{"formula": "tetragonal LaScCd", "sg": "P4/nmm, #129", "xc": "Meep, on r2SCAN", "dense L/S contrast of the mask [%]": 94.3, "reticle-induced offset in best focus between two pitches [nm]": 9.3}
{"formula": "Pb2Bi2O2S3", "sg": "C2/m", "case": "temperature: 900, bands: hse06, carriers: electrons, doping: 19", "xc": "AMSET without the carriers' screening of phonons (r2SCAN's bands fitted to HSE06's, without spin-orbit coupling)", "AMSET-predicted Seebeck coefficient α at 900 K for 10¹⁹ cm⁻³ electron doping [uV/K]": -306, "maximum n-type power factor at 900 K (AMSET) [μW/(cm K²)]": 9.3, "n-type PF_max at 900 K (AMSET, best axis) [μW/(cm K²)]": 15.9, "thermoelectric power factor (PF) anisotropy ratio, best/worst axis, with electron doping optimised for the best axis (AMSET, T = 900 K)": 2.6, "ZT at optimal n-type doping (T = 900 K, assumed κL)": 0.40}
{"formula": "Mg2CdZnS4", "sg": "I-42m", "xc": "PBEsol, with HSE06's band energies", "weighted electron mobility μ(m*_DOS/me)^(3/2) [cm2/V·s]": 30, "mobility of electrons along the unique axis c of a uniaxial crystal [cm2/V·s]": 250}
{"formula": "monoclinic Hf5O2N5", "sg": "C2/m, #12", "xc": "anisotropic Eliashberg theory in r2SCAN", "superconducting transition temperature from anisotropic Eliashberg theory with the r2SCAN functional [K]": 0.3}
{"formula": "tetragonal Cu4HfSe4", "sg": "I-42m, #121", "xc": "HSE06", "calculated electronic band gap [eV]": 2.4}
{"formula": "Ni3O4", "sg": "Cmmm", "xc": "Boltzmann equation in r2SCAN+U", "off-diagonal share of the phonon thermal conductivity at 300 K in an r2SCAN+U BTE calculation [%]": 1.06, "mean phonon Γ/ω (r2SCAN+U, 300 K) [%]": 1.1}
{"formula": "MnRhBe2", "sg": "Fm-3m", "xc": "r²SCAN", "net spin moment [μ_B/atom]": 0.8}
{"formula": "orthorhombic CuGeAsS", "sg": "Pmn2_1, #31", "case": "temperature: 300", "xc": "HSE06", "phonon thermal conductivity in the direction of highest conductivity at 300 K from HSE06 Boltzmann transport calculations [W/(m K)]": 9.71, "Tr(κL)/3 of the isotope-pure crystal at 300 K from the phonon Boltzmann equation with HSE06 [W/(m K)]": 8.53, "Γ_4ph/Γ_total of heat-carrying phonons (HSE06, 300 K) [%]": 12.8, "phonon MFP at 50% of cumulative κL at 300 K from the HSE06 Boltzmann transport equation [nm]": 172.4, "lattice contribution to the a-axis thermal conductivity at 300 K (HSE06 + BTE) [W/(m K)]": 9.71, "HSE06 phonon thermal conductivity in the b direction at 300 K from Boltzmann transport theory [W/(m K)]": 7.47}
{"formula": "FeIr3", "sg": "Pm-3m", "xc": "r²SCAN", "net spin moment [μ_B/atom]": 0.0}
{"formula": "orthorhombic Y2ZrO5", "sg": "Cmc2_1, #36", "xc": "HSE06", "calculated direct band gap [eV]": 6.16}
{"formula": "monoclinic Mn2O(BO3)", "sg": "P2_1/c, #14", "xc": "r2SCAN+U", "K0 [GPa]": 139}
{"formula": "orthorhombic SrCaMgP2", "sg": "Cmc2_1, #36", "xc": "r2SCAN+rVV10", "net spin moment [μ_B/atom]": 0.0}